Computed values

- Au7Pd2In2 (Immm): PBEsol density of states within about 0.4 eV of the Fermi energy 0.317 states/eV per atom
- BaCuMnTe3 (P21/m), on the lattice of BaCuMnSe3: SOGGA density of states within about 0.4 eV of the Fermi energy 0.619 states/eV per atom, degree of spin polarisation around EF -50.83 %, largest local spin magnetic moment μ_spin 1.966 μB
- CmPd3 (Pm-3m), +3% uniaxial strain along [110]: HSEsol density of states within about 0.4 eV of the Fermi energy 0.240 states/eV per atom, largest local spin magnetic moment μ_spin 6.793 μB
- Au7Cu2In2 (Immm): SOGGA density of states within about 0.4 eV of the Fermi energy 0.321 states/eV per atom
- UNi2Ge2 (I4/mmm), +1% biaxial strain in the (100) plane: LDA density of states within about 0.4 eV of the Fermi energy 1.738 states/eV per atom, largest local spin magnetic moment μ_spin 1.727 μB
- PbSnO3 (Fd-3m): HISS density of states within about 0.4 eV of the Fermi energy 0.314 states/eV per atom
- ordered Hf0.75Ti0.25RhSi (Pm): HSE12 density of states within about 0.4 eV of the Fermi energy 0.455 states/eV per atom
- TaPt6Pb (Cmmm), P4/mmm order: HSE06 density of states within about 0.4 eV of the Fermi energy 0.380 states/eV per atom